The reaction C5H10F3OSi* + H* → C5H11F3OSi at a full inhibitor layer of (dimethylamino)dimethyl(3,3,3-trifluoropropyl)silane (bound by SiMe2(C2H4CF3)(NMe2) + H* → SiC5H10F3* + C2H7N; 0.7 per nm²) on methyl-functionalized amorphous SiO2 (model of SiOCH) with 2.8 Si-CH3/nm² and 1.4 OH/nm² (1.45 nm² cell) was studied in HSE06-D3(BJ)//r²SCAN+rVV10 (remark: r2SCAN+rVV10 missed its lab check on layers' densities and losses; a higher saddle may lie on the way; from a constrained structure, not a true saddle; one patch of a glass that a learned potential made; the saddle may be that of another motion; the slab may have a lower form), where its energy barrier to reaction equals 6.26 eV.
The reaction SiH2Cl2(g) → SiHCl2* + H* (dissociative adsorption) at two bonded surface atoms (bare Si and bare Si) on H/Si(110) surface, H-covered everywhere but the reaction site (1.25 nm² cell) was studied in HSE06-D3(BJ)//r²SCAN+rVV10 (remark: r2SCAN+rVV10 missed its lab check on barriers), where its ΔE‡ (from the adsorbed state) equals 0.31 eV, its ΔE‡ measured from the infinitely separated reactants equals -0.26 eV, its reverse activation energy equals 2.32 eV and its overall reaction barrier, maximum energy rise from any state to a subsequent state equals 0.31 eV.